| Formula | Case | Theory | Remark | Result |
|---|---|---|---|---|
| clean (111) surface of platinum | one impact of a neutral 4 eV Xe atom, incident at 45° from the normal, on a line that passes 0.88 Å from Pt at the top and 1.29 Å from Pt at the top, slab at 0 K, at the moment of the greatest force on the projectile | PBEsol on r2SCAN geometries | not checked against measurements; one trajectory, not a mean | potential energy (relative to the slab at rest and the projectile far away) 1.40 eV |
| monoclinic HfO2(010) between W(110) electrodes | O atom (bonded to 3 Hf at 2.03 to 2.15 Å; 4.4 Å into the monoclinic HfO2(010) from the electrode's outer plane) in a stack | r2SCAN ΔSCF | atoms' shifts narrowly missed their lab check; one small model of the interface; the oxide's binding energies are probably too high | core-level O 1s binding energy (from the Fermi level, calibrated to one measured line) 530.95 eV |
| (2×2) phase of fcc-site O on Ir(111) at 1/4 ML coverage | C atom (in C10H10Co2O4; bonded to H, C and Co, and to Ir of the surface) of reacted dicobalt hexacarbonyl tert-butylacetylene (split into C10H10Co2O4 (on Ir), CO (on Ir and O) and CO2 (with O from the slab, with no bond to the surface)), coverage 0.98 per nm² | RPBE ΔSCF on r2SCAN+rVV10 geometries | not checked against measurements; other products may be lower | core-level C 1s binding-energy shift (relative to C bonded to H, C and 2 Co in gaseous CCTBA, after adding the adsorbate-free surface's work function) -1.49 eV |
| amorphous In-Ga-Zn oxide (In:Ga:Zn = 2:2:1) | Zn atom (bonded to 4 O; 4.00 Å from the defect) at interstitial H (charge -1; as a hydroxyl; nearest metals Ga at 2.3 Å, In at 2.4 Å, In at 2.4 Å, Zn at 2.5 Å and Ga at 2.5 Å) | r2SCAN | such values missed their lab check; a learned potential made the glass; it may ionize in a larger cell; metals trap two of the electrons, and in HSE06 such forms are almost never as stable as charge +1 | quadrupole coupling C_Q of ⁶⁷Zn -23.6 MHz; field-gradient asymmetry η 0.81 |
| interstitial H in amorphous Ga2O3 | 180-atom sample no. 3 | HSE06 | a learned potential made the glass; not checked against measurements; the RPA puts such levels lower in energy | transition level below conduction band (+1/-1, between each charge's most stable site, counting only the hydride at -1) -0.28 eV; transition level below conduction band (+1/-1, between each charge's most stable site) -0.14 eV |
| anatase TiO₂ co-doped with 1 Lu on Ti and 1 F on O sites per 8 formula units | lowest arrangement found, stress-free, space group Cmm2 | r2SCAN+rVV10 | not checked against measurements | mean bond length of Ti 1.937 Å; shortest bond of Ti 1.859 Å; effective coordination number of Ti 5.8; largest displacement of Ti from its ideal site 0.26 Å; mean bond length of Lu 2.161 Å; shortest bond of Lu 2.080 Å |
| ZrCp(NMe2)3 adsorbed on amorphous Al2O3 with 7.2 OH per nm² | coverage 0.45 per nm², reacted: ZrC11H24N3 (with H from the surface, on O) | RPBE-D3//r2SCAN+rVV10 | not checked against measurements; one small patch, and a learned potential made the glass; the surface is metastable, as it has a lower form; other products may be lower | reactive adsorption energy from the gas (negative if exothermic) -2.34 eV |
| non-crystalline In–Ga–Zn oxide with [In]:[Ga]:[Zn] = 3:2:1 | O atom (bonded to 1 In, 2 Ga and 1 Zn; 2.82 Å from the defect) at an O vacancy (charge 0; the missing O was bonded to 2 In, 1 Ga and 1 Zn; nearest metals Zn at 1.7 Å, Ga at 1.7 Å, In at 2.6 Å, In at 3.0 Å and In at 3.7 Å) | r2SCAN | not checked against measurements; a learned potential made the glass; with the core hole its sign may differ | initial-state O 1s binding-energy shift (relative to its element's mean in the defect-free film) 1.15 eV; initial-state O 1s binding-energy shift (relative to the same atom without the defect) 0.03 eV |